compound & symmetry & case & functional & result & observed \\
\hline
ordered In₀.₆₂₅Ga₀.₃₇₅Sb & P1, No. 1 & Si at the Ga position (site 3 of 3), 1/6 substitution & r2SCAN meta-GGA & lattice constant a 4.548 Å; lattice constant b 7.839 Å; lattice constant c 15.67 Å; mean distance from the doped site to its 4 nearest neighbours 2.662 Å; change in volume per atom 0.300 % & - \\
V₃C & Pmmn, No. 59 & - & r2SCAN meta-GGA & lattice constant a 4.184 Å; lattice constant b 7.871 Å; lattice constant c 2.797 Å & - \\
NbRh & P4/mmm, No. 123 & Mn at the Rh position, 1/16 substitution & DFT (PBEsol) & lattice constant a 2.827 Å; lattice constant c 3.832 Å; mean distance from the doped site to its 12 nearest neighbours 2.793 Å; change in volume per atom -0.114 % & - \\
Cd₃B₂O₆ & P1̄, No. 2 & - & HSE06 hybrid DFT & lattice constant a 6.136 Å; lattice constant b 6.228 Å; lattice constant c 7.468 Å & - \\
CaMg₄Rh & Pmma, No. 51 & Ag at the Mg position (6-fold site), 1/16 substitution & r2SCAN meta-GGA & lattice constant a 8.676 Å; lattice constant b 4.155 Å; lattice constant c 7.551 Å; mean distance from the doped site to its 2 nearest neighbours 2.764 Å; change in volume per atom -1.418 % & - \\
SrO & P6₃/mmc, No. 194 & - & HSE06 hybrid DFT & lattice constant a 4.263 Å; lattice constant c 5.138 Å; density 4.256 g/cm³; mean distance to the nearest neighbour 2.461 Å; shortest distance between two atoms 2.461 Å & SrO (cubic, Fm-3m): density 5.05 g/cm³ \\
ZrIrCo₄ & F4̄3m, No. 216 & Rh at the Co position, 1/16 substitution & DFT (PBEsol) & lattice constant a 6.726 Å; mean distance from the doped site to its 6 nearest neighbours 2.443 Å; change in volume per atom 1.546 % & - \\
TaWS₄ & R3m, No. 160 & As at the S position (site 4 of 4), 1/16 substitution & r2SCAN+D3(BJ) & lattice constant a 3.250 Å; lattice constant c 36.74 Å; mean distance from the doped site to its 3 nearest neighbours 2.575 Å; change in volume per atom 0.707 % & - \\